r2SCAN+U+rVV10 run on NaFeCl₄ [P2₁2₁2₁] finished: Pugh ratio (K/G) = 2.16, vl = 3.29 km/s, shear sound velocity = 1.76 km/s, average speed of sound = 1.97 km/s, Debye temp. = 200 K, amorphous limit of the lattice thermal conductivity = 0.44 W m⁻¹ K⁻¹
r2SCAN+rVV10 run on (BBrCl₂)(BBr₃) [Pm] finished: density of states effective mass for electrons = 3.7 m_e, conduction-band effective DOS at 300 K = 1.8e+20 cm⁻³, ΔE to next CB = 0.22 eV, hole effective mass mp* = 2.5 m_e, hole density-of-states effective mass = 6.6 m_e, hole effective density of states (Nv) at 300 K = 4.3e+20 cm⁻³
r²SCAN run on SrMg2N2 [P-3m1] finished: modulus of rigidity = 77.5 GPa, tensile modulus = 185 GPa, Poisson ratio = 0.20, density = 3.80 g/cm³, bulk modulus of elasticity = 102 GPa, AU = 0.20
r²SCAN run on Sc₆InBi [P4/mmm] finished: zz component of the In electric-field-gradient tensor in its principal axis system = -0.30 ×10²¹ V/m², In quadrupolar asymmetry parameter ηQ = 0.00, unsigned quadrupole coupling constant (QCC) of In = 5.67 MHz, highest pure quadrupole resonance frequency of indium = 0.944 MHz, zz component of the Bi electric-field-gradient tensor in its principal axis system = -1.44 ×10²¹ V/m², Bi quadrupolar asymmetry parameter ηQ = 0.00
r2SCAN+rVV10 run on RbPoS₃ [P1̄] finished: formation enthalpy = -0.55 eV/atom
r2SCAN with spin–orbit coupling run on C₆H₈Cl₄N₄Pd [P2₁/c] finished: SOC-induced valence-band spin splitting = 0.00 meV, k-linear spin-splitting coefficient of the valence band = 0.00 eV Å, spin splitting ΔCB = 0.00 meV, CB spin-splitting coefficient α = 0.00 eV Å
r²SCAN run on NaBi₅Ta₄O₁₈ [Cm] finished: V/N = 13.5 Å3/atom
HSE run on NaBi₂FeO₆ [R3] finished: calculated Eg (direct) = 1.74 eV, calculated E_gap with SO coupling = 1.55 eV
r²SCAN run on ZnRh₃O₆ [Cmmm] finished: free-carrier plasma energy without interband screening = 2.39 eV, minimum principal-axis bare plasma energy ħω_p,min = 1.38 eV, lowest plasmon frequency = 4.47 eV, transparency bandwidth above the plasmon resonance = 0.00 eV, solar absorptance αs (opaque) = 63 %, visible transmittance T_vis at a film thickness of 10 nm = 68 %
r²SCAN run on KO₂ [C2/c] finished: unsigned quadrupole coupling constant (QCC) of O = 15.4 MHz, highest pure quadrupole resonance frequency of oxygen = 4.18 MHz
r²SCAN run on RhRuTaO6 [P42nm] finished: ab-plane hole mass = 2.7 m_e, hole effective mass along [001] = 6.1 m_e
r²SCAN run on PbCu₂(SeO₃)₃ [P1̄] finished: magnetic moment = 0.00 μB per atom